We ran DFT-PBEsol on Nb3Au (Pm-3n) (+3% biaxial strain in the (111) plane) and found that its density of states within about 0.2 eV of the Fermi level is 1.357 states/eV per atom, its energy relative to the unstrained cell is 19.77 meV/atom and its mean in-plane stress, positive in tension is 6.058 GPa.

When Zr2Bi (I4/mmm) is calculated with DFT-PBEsol, the density of states within about 0.2 eV of the Fermi level is 0.812 states/eV per atom, the elastic constant C11 is 126.3 GPa, the elastic constant C12 is 98.95 GPa, the elastic constant C13 is 84.58 GPa, the elastic constant C33 is 168.9 GPa and the elastic constant C44 is -2.27 GPa.

We ran DFT-PBEsol on PbGe4 (R3m) (on the lattice of SnGe4) and found that its density of states within about 0.2 eV of the Fermi level is 0.113 states/eV per atom.

When Ce2O2S (No. 164) is calculated with DFT-PBEsol, the density of states within about 0.2 eV of the Fermi level is 2.108 states/eV per atom, the spin polarisation near the Fermi level is 85.80 % and the largest spin moment on one atom is 0.760 μB.

We ran LDA (VWN) on B2 RhAl (Pm-3m) (+2% uniaxial strain along [110], other dimensions held) and found that its density of states within about 0.2 eV of the Fermi level is 0.338 states/eV per atom and its mean Fermi velocity is 4.973 10⁵ m/s.

When AlCZr2 MAX phase (No. 194) is calculated with DFT-PBEsol, the density of states within about 0.2 eV of the Fermi level is 0.331 states/eV per atom.

When BIn4P4Sb (No. 160) (under 3 GPa) is calculated with HSE12 (remark: doubtful), the density of states within about 0.2 eV of the Fermi level is 0.057 states/eV per atom.

When In2Al2N3Sb (Cm) is calculated with DFT (LDA), the density of states within about 0.2 eV of the Fermi level is 0.210 states/eV per atom.

When Pd2AuSn2 (P3m1) is calculated with r²SCAN+SOC, the density of states within about 0.2 eV of the Fermi level is 0.337 states/eV per atom.

We ran vdW-DF3-opt1 on GeNi2 (No. 194) (+1% biaxial (11-20) strain at constant perpendicular cell length) and found that its density of states within about 0.2 eV of the Fermi level is 0.625 states/eV per atom.

When MgMoRh2 (No. 123) is calculated with LAK, the density of states within about 0.2 eV of the Fermi level is 0.649 states/eV per atom.

We ran MVS on CGe3Si2 (No. 119) (under biaxial strain of +1% in the (001) plane) and found that its density of states within about 0.2 eV of the Fermi level is 0.013 states/eV per atom.

When Ti6ZnTe2 (P-62m) is calculated with SCAN (remark: doubtful: the average over energy may be far from the value at the Fermi level itself, and can even change the other way), the density of states within about 0.2 eV of the Fermi level is 0.695 states/eV per atom.

When BaAg2Si2 (I4/mmm) (+1% biaxial strain in the (110) plane) is calculated with optB88-vdW, the density of states within about 0.2 eV of the Fermi level is 0.372 states/eV per atom, the energy relative to the unstrained cell is 1.583 meV/atom and the mean in-plane stress, positive in tension is 1.166 GPa.

We ran DFT-HSE06 on Ca2Rh3 (No. 71) and found that its density of states within about 0.2 eV of the Fermi level is 0.378 states/eV per atom, its spin polarisation near the Fermi level is -12.37 % and its largest spin moment on one atom is 0.612 μB.

We ran DFT-PBEsol on Al4Ge2LaNi (No. 166) (under biaxial strain of +1% in the (0001) plane) and found that its density of states within about 0.2 eV of the Fermi level is 0.241 states/eV per atom, its energy relative to the unstrained cell is 2.212 meV/atom and its mean in-plane stress, positive in tension is 1.812 GPa.

When As2BGa3N2 (No. 8) is calculated with DFT-r2SCAN, the density of states within about 0.2 eV of the Fermi level is 0.049 states/eV per atom.

When γ-CuTi (No. 129) (under biaxial strain of -1.2% in the (100) plane) is calculated with r²SCAN+D3(BJ)-ATM, the density of states within about 0.2 eV of the Fermi level is 0.564 states/eV per atom, the mean Fermi velocity is 3.996 10⁵ m/s, the energy relative to the unstrained cell is 2.448 meV/atom and the mean in-plane stress, positive in tension is -2.434 GPa.

When ZrNbGe2Sb2 (P4mm) (-3% biaxial strain in the (001) plane) is calculated with mBEEF, the density of states within about 0.2 eV of the Fermi level is 0.237 states/eV per atom, the energy relative to the unstrained cell is 27.68 meV/atom and the mean in-plane stress, positive in tension is -7.018 GPa.

When AuMg3Zn2 (No. 38) is calculated with r²SCAN+D4, the density of states within about 0.2 eV of the Fermi level is 0.221 states/eV per atom.

When Ba2CuF2O2 (No. 139) (shear strain of +5.4% between the [110] and [001] directions) is calculated with DFT-PBEsol, the density of states within about 0.2 eV of the Fermi level is 0.105 states/eV per atom, the energy relative to the unstrained cell is 3.619 meV/atom and the shear stress is 1.385 GPa.

When AuNi3 (Pm-3m) is calculated with DFT-HSE06, the density of states within about 0.2 eV of the Fermi level is 0.627 states/eV per atom, the spin polarisation near the Fermi level is -55.75 % and the largest spin moment on one atom is 0.884 μB.

We ran optB86b-vdW on L11 CuNi (R-3m) and found that its density of states within about 0.2 eV of the Fermi level is 0.902 states/eV per atom, its mean Fermi velocity is 3.331 10⁵ m/s and its largest spin moment on one atom is 0.000 μB.

We ran r²SCAN-L on B2LaNRh2 (No. 139) and found that its density of states within about 0.2 eV of the Fermi level is 0.177 states/eV per atom.